DFT results

According to hybrid DFT (HSE06), platinum(II) sulfide (#84) (temperature: 300) has a κL along the highest-κL direction (BTE, HSE06, 300 K) of 43.62 W/(m·K), an average isotopically pure lattice thermal conductivity at 300 K (BTE, HSE06) of 46.24 W/(m·K), a Γ_4ph/Γ_total of heat-carrying modes (300 K, BTE, HSE06) of 17.2 %, a κ-weighted median phonon MFP (HSE06, BTE, 300 K) of 187.2 nm, a BTE-calculated a-axis lattice thermal conductivity κL at T = 300 K at the HSE06 level of 43.62 W/(m·K) and a κph,b (300 K, HSE06 BTE) of 43.62 W/(m·K).
At the hybrid DFT (HSE06) level, lithium niobite (#160) (temperature: 300) shows a κL along the highest-κL direction (BTE, HSE06, 300 K) of 23.69 W/(m·K), an average isotopically pure lattice thermal conductivity at 300 K (BTE, HSE06) of 17.85 W/(m·K), a Γ_4ph/Γ_total of heat-carrying modes (300 K, BTE, HSE06) of 22.9 %, a κ-weighted median phonon MFP (HSE06, BTE, 300 K) of 24.7 nm, a BTE-calculated a-axis lattice thermal conductivity κL at T = 300 K at the HSE06 level of 23.69 W/(m·K) and a κph,b (300 K, HSE06 BTE) of 23.69 W/(m·K).
According to hybrid DFT (HSE06), vanadium(II) fluoride (#205) (temperature: 300) (remark: without scattering by spins) has a κL along the highest-κL direction (BTE, HSE06, 300 K) of 14.97 W/(m·K), an average isotopically pure lattice thermal conductivity at 300 K (BTE, HSE06) of 14.97 W/(m·K), a BTE-calculated a-axis lattice thermal conductivity κL at T = 300 K at the HSE06 level of 14.97 W/(m·K), a κph,b (300 K, HSE06 BTE) of 14.97 W/(m·K) and a lattice thermal cond. κ_latt ∥ c (T = 300 K, HSE06, Boltzmann eq.) of 14.97 W/(m·K).
According to hybrid DFT (HSE06), chromium(II) fluoride (#136) (temperature: 300) (remark: without scattering by spins) has a κL along the highest-κL direction (BTE, HSE06, 300 K) of 17.53 W/(m·K), an average isotopically pure lattice thermal conductivity at 300 K (BTE, HSE06) of 7.45 W/(m·K), a BTE-calculated a-axis lattice thermal conductivity κL at T = 300 K at the HSE06 level of 2.39 W/(m·K), a κph,b (300 K, HSE06 BTE) of 2.39 W/(m·K) and a lattice thermal cond. κ_latt ∥ c (T = 300 K, HSE06, Boltzmann eq.) of 17.53 W/(m·K).
According to hybrid DFT (HSE06), ordered Mg0.5Hg0.5S (#115) has a κL along the highest-κL direction (BTE, HSE06, 300 K) of 4.11 W/(m·K).
According to hybrid DFT (HSE06), SrV4O9 (#85) (temperature: 300) (remark: without scattering by spins) has a κL along the highest-κL direction (BTE, HSE06, 300 K) of 7.77 W/(m·K), an average isotopically pure lattice thermal conductivity at 300 K (BTE, HSE06) of 6.19 W/(m·K), a BTE-calculated a-axis lattice thermal conductivity κL at T = 300 K at the HSE06 level of 7.77 W/(m·K), a κph,b (300 K, HSE06 BTE) of 7.77 W/(m·K) and a lattice thermal cond. κ_latt ∥ c (T = 300 K, HSE06, Boltzmann eq.) of 2.94 W/(m·K).
At the hybrid DFT (HSE06) level, ZnGa2GeN4 (#31) (temperature: 300) shows a κL along the highest-κL direction (BTE, HSE06, 300 K) of 95.47 W/(m·K), an average isotopically pure lattice thermal conductivity at 300 K (BTE, HSE06) of 101.21 W/(m·K), a Γ_4ph/Γ_total of heat-carrying modes (300 K, BTE, HSE06) of 3.5 %, a κ-weighted median phonon MFP (HSE06, BTE, 300 K) of 595.5 nm, a BTE-calculated a-axis lattice thermal conductivity κL at T = 300 K at the HSE06 level of 90.14 W/(m·K) and a κph,b (300 K, HSE06 BTE) of 92.51 W/(m·K).
According to hybrid DFT (HSE06), CaSiTeO6 (#149) (temperature: 300) has a κL along the highest-κL direction (BTE, HSE06, 300 K) of 17.69 W/(m·K), an average isotopically pure lattice thermal conductivity at 300 K (BTE, HSE06) of 14.09 W/(m·K), a Γ_4ph/Γ_total of heat-carrying modes (300 K, BTE, HSE06) of 3.0 %, a κ-weighted median phonon MFP (HSE06, BTE, 300 K) of 44.4 nm, a BTE-calculated a-axis lattice thermal conductivity κL at T = 300 K at the HSE06 level of 17.69 W/(m·K) and a κph,b (300 K, HSE06 BTE) of 17.69 W/(m·K).
At the hybrid DFT (HSE06) level, AlRhO3 (#148) shows a κL along the highest-κL direction (BTE, HSE06, 300 K) of 32.87 W/(m·K).
At the hybrid DFT (HSE06) level, Cs6Cu2Si2Te7Se (#8) (temperature: 300) shows a κL along the highest-κL direction (BTE, HSE06, 300 K) of 0.35 W/(m·K), an average isotopically pure lattice thermal conductivity at 300 K (BTE, HSE06) of 0.24 W/(m·K), a Γ_4ph/Γ_total of heat-carrying modes (300 K, BTE, HSE06) of 18.7 %, a κ-weighted median phonon MFP (HSE06, BTE, 300 K) of 8.6 nm, a BTE-calculated a-axis lattice thermal conductivity κL at T = 300 K at the HSE06 level of 0.19 W/(m·K) and a κph,b (300 K, HSE06 BTE) of 0.16 W/(m·K).
At the hybrid DFT (HSE06) level, BeGeAs2 (I-42d) (temperature: 300) shows a κL along the highest-κL direction (BTE, HSE06, 300 K) of 50.06 W/(m·K), an average isotopically pure lattice thermal conductivity at 300 K (BTE, HSE06) of 52.37 W/(m·K), a Γ_4ph/Γ_total of heat-carrying modes (300 K, BTE, HSE06) of 5.7 %, a κ-weighted median phonon MFP (HSE06, BTE, 300 K) of 425.1 nm, a BTE-calculated a-axis lattice thermal conductivity κL at T = 300 K at the HSE06 level of 50.06 W/(m·K) and a κph,b (300 K, HSE06 BTE) of 50.06 W/(m·K).
According to HSE06+D3, WSi4As2P4 (P-6m2) (temperature: 300) has a κL along the highest-κL direction (BTE, HSE06, 300 K) of 106.82 W/(m·K), an average isotopically pure lattice thermal conductivity at 300 K (BTE, HSE06) of 75.12 W/(m·K), a Γ_4ph/Γ_total of heat-carrying modes (300 K, BTE, HSE06) of 10.4 %, a κ-weighted median phonon MFP (HSE06, BTE, 300 K) of 219.7 nm, a BTE-calculated a-axis lattice thermal conductivity κL at T = 300 K at the HSE06 level of 106.82 W/(m·K) and a κph,b (300 K, HSE06 BTE) of 106.82 W/(m·K).
At the hybrid DFT (HSE06) level, BaBi3Ge3As5O24 (P3) (temperature: 300) shows a κL along the highest-κL direction (BTE, HSE06, 300 K) of 7.36 W/(m·K), an average isotopically pure lattice thermal conductivity at 300 K (BTE, HSE06) of 5.94 W/(m·K), a Γ_4ph/Γ_total of heat-carrying modes (300 K, BTE, HSE06) of 5.0 %, a κ-weighted median phonon MFP (HSE06, BTE, 300 K) of 18.4 nm, a BTE-calculated a-axis lattice thermal conductivity κL at T = 300 K at the HSE06 level of 7.36 W/(m·K) and a κph,b (300 K, HSE06 BTE) of 7.36 W/(m·K).
At the hybrid DFT (HSE06) level, wurtzite aluminum antimonide (temperature: 300) shows a κL along the highest-κL direction (BTE, HSE06, 300 K) of 49.67 W/(m·K), an average isotopically pure lattice thermal conductivity at 300 K (BTE, HSE06) of 50.99 W/(m·K), a Γ_4ph/Γ_total of heat-carrying modes (300 K, BTE, HSE06) of 22.8 %, a κ-weighted median phonon MFP (HSE06, BTE, 300 K) of 288.2 nm, a BTE-calculated a-axis lattice thermal conductivity κL at T = 300 K at the HSE06 level of 49.67 W/(m·K) and a κph,b (300 K, HSE06 BTE) of 49.67 W/(m·K). As measured, AlSb (sphalerite, F-43m) has a thermal conductivity of 60 W/(m K) (300 K).
At the hybrid DFT (HSE06) level, Mg3BeS4 (#31) shows a κL along the highest-κL direction (BTE, HSE06, 300 K) of 19.78 W/(m·K).
According to hybrid DFT (HSE06), Ti2Nb3Co4CuGe5 (#119) (temperature: 300) has a κL along the highest-κL direction (BTE, HSE06, 300 K) of 22.67 W/(m·K), an average isotopically pure lattice thermal conductivity at 300 K (BTE, HSE06) of 20.80 W/(m·K), a Γ_4ph/Γ_total of heat-carrying modes (300 K, BTE, HSE06) of 3.4 %, a κ-weighted median phonon MFP (HSE06, BTE, 300 K) of 51.1 nm, a BTE-calculated a-axis lattice thermal conductivity κL at T = 300 K at the HSE06 level of 22.67 W/(m·K) and a κph,b (300 K, HSE06 BTE) of 22.67 W/(m·K).